HSE06 predicts that the iridium interstitial in 4H-SiC (4H polytype, charge 0, spin 1/2, about C1 symmetry, nucleus: Si with 4 C at 1.77 to 1.89 Å, 1.77 Å from the atom with the most spin) (remark: the isotropic part lacks core polarization) has an isotropic ²⁹Si hyperfine coupling a of -21.8 MHz and an axial ²⁹Si hyperfine coupling b (A∥ = a + 2b) of -2.91 MHz. HSE06 predicts that silicon-site rhenium in β-Si3N4 (charge +1, spin 1, about Cs symmetry, nucleus: Si with 4 N at 1.71 to 1.76 Å, 2.93 Å from the atom with the most spin) (remark: the isotropic part lacks core polarization) has an isotropic ²⁹Si hyperfine coupling a of -21.1 MHz and an axial ²⁹Si hyperfine coupling b (A∥ = a + 2b) of -1.35 MHz. PBEsol on HSE06 geometries gives the vanadium interstitial paired with a substitutional gold dopant in Si (charge -1, spin 3/2, about C3v symmetry, nucleus: Si with 4 Si at 2.32 to 2.43 Å and 1 V at 2.49 Å, 2.49 Å from the atom with the most spin, mean of 3 alike) (remark: sensitive to the k-mesh; the isotropic part lacks core polarization) an isotropic ²⁹Si hyperfine coupling a of 7.04 MHz and an axial ²⁹Si hyperfine coupling b (A∥ = a + 2b) of 0.88 MHz. r2SCAN on HSE06 geometries predicts that silicon-site iron in zinc-blende SiGe in #216 (an ordered alloy, charge 0, spin 2, about C3v symmetry, nucleus: Si with 4 Ge at 2.38 to 2.41 Å, 3.96 Å from the atom with the most spin, mean of 6 alike) (remark: a mean over unlike nuclei or directions; the isotropic part lacks core polarization) has an isotropic ²⁹Si hyperfine coupling a of -6.35 MHz and an axial ²⁹Si hyperfine coupling b (A∥ = a + 2b) of -1.06 MHz. DD-PBE0 on HSE06 geometries gives hafnium-site nickel in HfSiO4 in #141 (charge -2, spin 1, about C2v symmetry, nucleus: Si with 4 O at 1.61 to 1.64 Å, 3.45 Å from the atom with the most spin, mean of 2 alike) (remark: the isotropic part lacks core polarization) an isotropic ²⁹Si hyperfine coupling a of -2.88 MHz and an axial ²⁹Si hyperfine coupling b (A∥ = a + 2b) of -0.54 MHz. HSE06 gives silicon-site hafnium paired with silicon-site germanium in quartz (SiO2) in #154 (charge -1, spin 1/2, about C1 symmetry, nucleus: Si with 4 O at 1.59 to 1.64 Å, 3.08 Å from the atom with the most spin) (remark: a lower, rearranged state exists; the isotropic part lacks core polarization) an isotropic ²⁹Si hyperfine coupling a of -18.2 MHz and an axial ²⁹Si hyperfine coupling b (A∥ = a + 2b) of -2.21 MHz. r2SCAN on HSE06 geometries gives hafnium-site silicon paired with hafnium-site silicon in ferroelectric orthorhombic HfO2 (charge +1, spin 1/2, about C1 symmetry, nucleus: Si with 4 O at 1.64 to 1.67 Å, part of the defect, 2.84 Å from the atom with the most spin) (remark: a lower, rearranged state exists; the electron may be partly the host's own; the isotropic part lacks core polarization) an isotropic ²⁹Si hyperfine coupling a of 3.95 MHz and an axial ²⁹Si hyperfine coupling b (A∥ = a + 2b) of -0.31 MHz. HSE06 predicts that N on O's site next to Si on La's site in hexagonal La2O3 in P-3m1 (charge -1, spin 1/2, on the O site with 4 La at a mean 2.39 Å, about C1 symmetry, nucleus: Si with 3 O at 1.67 to 1.71 Å, 1 N at 1.70 Å and 1 La at 3.16 Å, part of the defect, 3.92 Å from the atom with the most spin) (remark: this charge is never the stable one; the cell is far too small for this state; the isotropic part lacks core polarization) has an isotropic ²⁹Si hyperfine coupling a of -15.4 MHz and an axial ²⁹Si hyperfine coupling b (A∥ = a + 2b) of -0.43 MHz. PBEsol on HSE06 geometries gives silicon-site chromium in sinoite (Si2N2O) (charge +1, spin 1/2, about C1 symmetry, nucleus: Si with 1 O at 1.61 Å and 3 N at 1.71 to 1.75 Å, 3.12 Å from the atom with the most spin) (remark: the isotropic part lacks core polarization) an isotropic ²⁹Si hyperfine coupling a of -23.8 MHz and an axial ²⁹Si hyperfine coupling b (A∥ = a + 2b) of -1.83 MHz. HSE06 predicts that N on O's site next to N on O's site in ZrSiO4 in I41/amd (charge +1, spin 1/2, about C1 symmetry, nucleus: Si with 3 O at 1.62 Å and 1 N at 1.77 Å, 2.57 Å from the atom with the most spin) (remark: a lower, rearranged state exists; the isotropic part lacks core polarization) has an isotropic ²⁹Si hyperfine coupling a of -64.7 MHz and an axial ²⁹Si hyperfine coupling b (A∥ = a + 2b) of -6.86 MHz. DD-PBE0 on HSE06 geometries gives a germanium-site vacancy paired with germanium-site silicon in rutile GeO2 (charge -3, spin 1/2, about C1 symmetry, nucleus: Si with 6 O at 1.76 to 1.81 Å, part of the defect, 1.8 Å from the atom with the most spin) (remark: the isotropic part lacks core polarization) an isotropic ²⁹Si hyperfine coupling a of 24.6 MHz and an axial ²⁹Si hyperfine coupling b (A∥ = a + 2b) of -0.80 MHz. DD-PBE0 on HSE06 geometries gives arsenic-site silicon paired with gallium on the arsenic site in GaAs (charge +1, spin 1, about Cs symmetry, nucleus: Si with 4 Ga at 2.36 to 2.45 Å, part of the defect, 4.05 Å from the atom with the most spin) (remark: the ground state is unsure; the isotropic part lacks core polarization) an isotropic ²⁹Si hyperfine coupling a of -0.21 MHz and an axial ²⁹Si hyperfine coupling b (A∥ = a + 2b) of 0.73 MHz.